formula, symmetry, system, functional, remark, result, expt.
orthorhombic Mg2N3Nb, Cmc21, "neutral N-site vacancy, N-rich limit", r2SCAN meta-GGA, -, formation energy 4.12 eV, -
monoclinic C6H5O4N2F, P21/c, -, r2SCAN+rVV10, -, density 1.86 g/cm³; energy above competing phases 192 meV/atom; cohesive energy 5.07 eV/atom, -
rhombohedral Pb2SSe, R-3m, -, r2SCAN+rVV10, -, density 7.89 g/cm³; energy above competing phases 5 meV/atom; cohesive energy 3.64 eV/atom, -
trigonal Al2Ge2La, P-3m1, -, r2SCAN+rVV10, -, formation energy -0.55 eV/atom, -
monoclinic Ti2W, C2/m, -, r2SCAN meta-GGA, -, bulk modulus 151 GPa, -
tetragonal Co4FeNi4, I4/mmm, -, r2SCAN meta-GGA, -, largest atomic moment 3.01 μB; magnetisation 1.55 T; size of the spin polarisation at Fermi level 74 %; lead of parallel spins over the best other order 95 meV per magnetic atom, -
monoclinic Cu3InO6, C2/m, -, r2SCAN meta-GGA, -, surface energy of the lowest termination of the easiest face 0.34 J/m², -
orthorhombic AlC2Zr4, Cmcm, interstitial H atom, DFT (PBEsol), -, binding energy of one added H atom 1.14 eV; volume that one added H atom takes up 1.6 Å³; change of the cell's net moment with one H atom added 0.00 μB, -
NiIn2Se4, P-3m1, -, HSE06 hybrid DFT, -, theoretical least direct gap 1.58 eV, -
Cu3CdNi4V16O48, C2, -, HSE06 hybrid DFT, -, density 3.64 g/cm³; energy above competing phases 6 meV/atom, -
TiAsTe, Immm, (011) surface, r2SCAN meta-GGA, -, surface energy 0.35 J/m2, -
orthorhombic B3Cu2Ir4, Amm2, -, r2SCAN meta-GGA, -, volume 11.2 Å³/atom, -
hexagonal AsTa3Te3, P63/m, -, DFT (PBEsol), -, volume 23.1 Å³/atom, -
trigonal OTi6, P-31m, -, r2SCAN meta-GGA, -, formation energy -0.88 eV/atom, -
AgIn3As2Te2, P-4m2, -, r2SCAN+rVV10, -, density 5.80 g/cm³; energy above competing phases 10 meV/atom; cohesive energy 3.11 eV/atom, -
cubic Nd2O7Zr2, Fd-3m, -, r2SCAN meta-GGA, -, formation energy -3.75 eV/atom, formation enthalpy = -4122 kJ/mol (298 K)
tetragonal Cs3O8Rb, I-42m, -, r2SCAN meta-GGA, -, shear modulus 3 GPa; Young's modulus 8 GPa, -
rhombohedral SiTe, R-3m, -, r2SCAN+rVV10, -, formation energy 0.05 eV/atom, -
Mg7Sn, P-6m2, -, r2SCAN meta-GGA, -, net magnetic moment 0.00 μB/atom, -
rhombohedral HfN2Ti, R-3m, interstitial Ga atom, r2SCAN meta-GGA, "with one N atom pushed out of its site, with the framework broken", binding energy of one added Ga atom -8.85 eV, -
orthorhombic RuSb2Zr5, Pbcn, (210) face, DFT (PBEsol), -, surface energy 1.55 J/m2, -
monoclinic Sb3Te6Y, P21/m, -, r2SCAN+rVV10, -, theoretical least direct gap 0.59 eV, -
rhombohedral AlLu3O6, R-3, (10-11) face, r2SCAN meta-GGA, -, surface energy 1.58 J/m2, -
Ba5In, C2/m, -, r2SCAN+rVV10, -, formation energy -0.21 eV/atom, -